Q: What does DFT (PBEsol) give for antipolar orthorhombic (Pbca) ZrO2 with La on 12.5% of the cation sites and compensating vacancies on 3.12% of the O sites, with the dopants filling adjacent cation planes in turn, normal to the polar phase's a axis (relaxed lattice, Zr₂₈La₄O₆₂ simulation cell) (remark: not checked against measurements)?
A: The shortest edge of the pseudocubic cell is 5.092 Å, the middle edge of the pseudocubic cell is 5.147 Å and the longest edge of the pseudocubic cell is 5.312 Å.

Task: estimate the RPBE result for H at the Σ3(112)[11̄0] symmetric tilt GB in fcc Rh (1.41 solutes per nm² of boundary) (remark: the same calculation in r2SCAN missed its lab check).
Answer: segregation energy from its most stable site in bulk Rh (negative if bound) (most stable site) -0.22 eV

Q: What does rev-vdW-DF2 on r²SCAN+rVV10 geometries give for one CH4 molecule in amorphous SiC:H dielectric whose H atomic fraction is 42% (represented by Si₄₀C₄₄H₆₀) (lowest-energy interstitial site of one cell, centre 2.35 Å from the nearest pristine host atom, shortest nonbonded contact H···H 1.90 Å) (remark: not checked against measurements; the glass is a bond-switching model)?
A: The solution energy (from the free gas, negative if bound) is -0.10 eV.

Task: estimate the ωB97M-V/SMD//B3LYP-D4 with no outer waters result for [ZrF₆]2- in aqueous media (octahedral coordination, spin singlet).
Answer: Wiberg bond order from Zr to F 0.58

Q: What does harmonic transition-state theory on RPBE//rev-vdW-DF2 give for the reaction MoH2Cp2* + O* → MoH2(Cp)* + cyclo[CH(O)CHCHCHCH]* on Mo(110) precovered with 11.4 O per nm² (1.75 nm² cell) (remark: the layer rearranges into a lower form than its reference; the layer has a lower arrangement that the search missed; the barrier may be far too high, as the path may not begin at the reactant's lowest pose; the barrier may be too low, as DFT didn't follow the whole path; DFT didn't follow the whole path; may be too fast, as any rise to the separated fragments isn't counted)?
A: The log10 of the forward rate constant in s⁻¹ (200 °C, per site at unit coverages) is -2.1, the log10 of the forward rate constant in s⁻¹ (300 °C, per site at unit coverages) is 0.7 and the log10 of the forward rate constant in s⁻¹ (400 °C, per site at unit coverages) is 2.6.

Q: What does G₀W₀@r²SCAN + r²SCAN relaxation energies give for N on O's site in HfO2 [Pca21] (on the 4a site with 3 Hf + 1 O neighbours at a mean 2.21 Å) (remark: a charge may not be stable; an unsure finite-size correction; the carriers may be the host's own; the host's gap may be too narrow; not converged with the cell's size; not checked against measurements)?
A: The transition level above valence band (+5/+4) is 0.09 eV.

Task: estimate the transition-state theory on rev-vdW-DF2//r²SCAN+rVV10 (no better than guessing on published processes) result for the initial uptake of HfI4 with no inhibitor on amorphous WO₃ slab model of tungsten native oxide with 4.1 OH/nm² relative to an amorphous SiO₂ slab with 4.1 OH/nm² (partial pressure of the precursor: 10 Pa) (remark: this method missed its lab check on sticking probabilities; first steps on ideal surfaces, not a film's selectivity; one patch of a glass that a learned potential made; the limits are for a further step that takes 1 s or no time; the reference surface relaxed to a lower form; the slab has a lower form; this approach missed its lab check on selectivity).
Answer: lower limit of log10 of the uptake rate on oxidised W over that on SiO2 (350 °C) -1.2 and upper limit of log10 of the uptake rate on oxidised W over that on SiO2 (350 °C) 0.1

Q: What does DFT (r2SCAN) give for Nb on Si's site in Si2ON2 [Cmc21] (remark: the spin is unsure)?
A: The local moment on the Nb atom (charge -2, in its PAW sphere) is 0.58 μB.

Task: estimate the ωB97X-D3(BJ) result for gaseous WCl5 (name: tungsten pentachloride).
Answer: zero-point energy 0.182 eV, lowest harmonic wavenumber 49 cm-1 and highest harmonic wavenumber 441 cm-1

Q: What does hybrid DFT (HSE06) give for F-decorated O vacancy near the interface of amorphous Al₂O₃ on amorphous InGaZnO₄ (0.4 Å into the a-Al₂O₃ from interface 2) (remark: one site in one model; not checked against measurements)?
A: The binding energy (positive if bound) relative to a free F atom (charge +1 before and after) is 6.34 eV.

Task: estimate the PBEsol ΔSCF on r²SCAN+rVV10 geometries result for a surface Ru atom (bonded to 6 Al and 4 Ru, and to 2 Si of the adsorbate; 0.1 Å above the adsorbate-free surface's top heavy atom) beside reacted Si2Cl6 (split into Cl3Si2 (on Ru) and 3 × Cl (on Al and Ru)) on bare RuAl(110) surface (coverage = 1.00/nm2) (remark: its lab check passed, but had no case like this; other products may be lower).
Answer: core-level Ru 3d5/2 binding-energy shift (relative to the substrate's own line) 0.61 eV

Q: What does B2GP-PLYP-D3(BJ)//ωB97X-D3(BJ) give for the gas-phase ionizing electron–TiH₃(SH) collision yielding H + TiH₂(SH)⁺ + 2e with the ion in a rearranged structure (remark: not checked against measurements)?
A: The thermochemical threshold energy at 0 K is 9.40 eV.

Q: What does hybrid DFT (HSE06) give for O_i in low-density a-InGaZnO₄ (ρ = 5.24 g/cm³) (Fermi energy at the conduction band edge, ½O₂ reference, site relaxing to an O–O peroxide dimer in the 0 charge state, with Ga at 1.89 Å and Zn at 2.11 Å on one end, Ga at 1.93 Å and Zn at 2.18 Å on the other) (remark: a learned potential made the glass; not checked against measurements, and a related check on crystals missed; a single hole may be bound too weakly; one site in one model; a lower form of another sort isn't counted)?
A: The formation energy (charge -1) is 0.48 eV.

Task: estimate the ωB97X-D3(BJ) result for gaseous IrBr3⁺ (quartet, cation of: iridium tribromide) (remark: a ground state's spin is unsure).
Answer: shortest Ir-Br distance (center to ligand) 2.240 Å, longest Ir-Br distance (center to ligand) 2.275 Å, smallest Br-Ir-Br angle 107 degrees and largest Br-Ir-Br angle 146 degrees

Task: estimate the LAK on r²SCAN geometries result for an In atom (bonded to 5 O; 3.27 Å from the defect) at interstitial H (charge -1; as a hydroxyl; nearest metals Zn at 2.2 Å, Zn at 2.4 Å, Zn at 2.4 Å, In at 2.6 Å and Zn at 2.7 Å) in amorphous In-Zn oxide (In:Zn = 1:3) (remark: such values missed their lab check, which had only other elements; a learned potential made the glass; it may ionize in a larger cell; metals trap two of the electrons, and in HSE06 such forms are almost never as stable as charge +1; includes a lasting rearrangement of the glass).
Answer: quadrupole coupling C_Q of ¹¹⁵In 191 MHz

Q: What does PBE0-D3(BJ) give for the gas-phase reaction [ZnMe(OH)]2 → 2 ZnMe(OH) (remark: not checked against measurements)?
A: The dissociation enthalpy at 298 K is 133.6 kJ/mol and the reaction entropy at 298 K and 1 bar is 161 J/(mol K).

Q: What does r²SCAN+rVV10 give for a single Cu adatom on Ta(110) with Sb in a quarter of its top layer (remark: probably depends on the cell's size; the added element's arrangement is assumed)?
A: The energy change on exchange with a surface atom is -0.560 eV.

Task: estimate the DFT (r2SCAN) result for a Ga atom (neighbours O at 1.79, 1.85, 1.85 and 2.13 Å; nearest metal Ga at 2.82 Å; 2.05 Å from the defect) at an O vacancy (charge +1; the missing O was bonded to 2 Ga and 2 Zn; nearest metals Ga at 2.0 Å, Ga at 2.1 Å, Zn at 2.5 Å, Zn at 2.7 Å and Ga at 3.1 Å) in amorphous Ga-Zn-O with Ga:Zn = 5:1 (remark: not checked against measurements; a learned potential made the glass; this method's Ga and In couplings were 30 to 70% too small in two measured radicals; the isotropic part lacks core polarization; this form is never the stable one in HSE06).
Answer: isotropic ⁶⁹Ga hyperfine coupling 118 MHz, principal ⁶⁹Ga hyperfine value (smallest in size) 116 MHz, principal ⁶⁹Ga hyperfine value (middle in size) 116 MHz and principal ⁶⁹Ga hyperfine value (largest in size) 123 MHz

Task: estimate the r²SCAN+rVV10 result for an O atom (in C5H7O2; bonded to C, and to Al of the surface; O-C 1.41 Å, O-surface Al 1.76 Å) of reacted acetylacetone (enol) (split into C5H7O2 (on Al and N) and H (on N)) on bare AlN(101̄0) surface (coverage = 1.08/nm2) (remark: other products may be lower).
Answer: height above the adsorbate-free surface's top heavy atom 1.5 Å

Task: estimate the DD-r²SCAN result for oxygen-site sulfur (S_O) in c-In₂O₃ (M_tot = 1 μ_B at q = +1, M_tot = 0 μ_B at q = 0) (remark: one charge is never the lowest (negative U); the host also self-traps holes; such values missed their lab check).
Answer: emission width at 0 K (hole capture at charge 0) 0.37 eV

Task: estimate the CCSD(T)//ωB97X-D3(BJ) result for the Sn(NH₂)⁺ + NH₂ + 2e⁻ channel in electron ionization of gas-phase Sn(NH₂)₂ (remark: not checked against measurements).
Answer: thermochemical threshold energy at 0 K 9.84 eV

Task: estimate the DFT (r2SCAN) result for a pair of substitutional Cl and F atoms on the Cu sublattice of cubic Cu [Fm3̄m] (108 atoms in the defect-free supercell) (remark: the two sharing one site, which wasn't tried, may be lower).
Answer: Cl-F distance (in the most stable configuration found) 2.67 Å

Task: estimate the DFT (r2SCAN) result for a Zn atom (bonded to 4 O; 2.31 Å from the defect) at an O vacancy holding two H (charge +2; as one H on metal and a hydroxyl; the missing O was bonded to 2 In and 1 Zn; nearest metals In at 2.0 Å, In at 2.1 Å, Zn at 2.3 Å, In at 3.2 Å and Zn at 3.3 Å) in amorphous In-Ga-Zn-O (In:Ga:Zn = 5:1:3) (remark: not checked against measurements; a learned potential made the glass; without the cell's charged background, about 0.2 eV higher per unit of positive charge; with the core hole its sign may differ).
Answer: initial-state Zn 1s binding-energy shift (relative to its element's mean in the defect-free film) -0.06 eV and initial-state Zn 1s binding-energy shift (relative to the same atom without the defect) 0.27 eV

Q: What does DFT (r2SCAN) give for an In atom (bonded to 6 O; 3.83 Å from the defect) at an O vacancy holding two H (charge +2; as one H on metal and a hydroxyl; the missing O was bonded to 2 In, 1 Ga and 1 Zn; nearest metals Zn at 1.9 Å, In at 2.2 Å, Ga at 2.4 Å, In at 2.6 Å and Zn at 3.2 Å) in amorphous In-Ga-Zn oxide (In:Ga:Zn = 2:1:2) (remark: such values missed their lab check, which had only other elements; a learned potential made the glass)?
A: The quadrupole coupling C_Q of ¹¹⁵In is 201 MHz and the field-gradient asymmetry η is 0.69.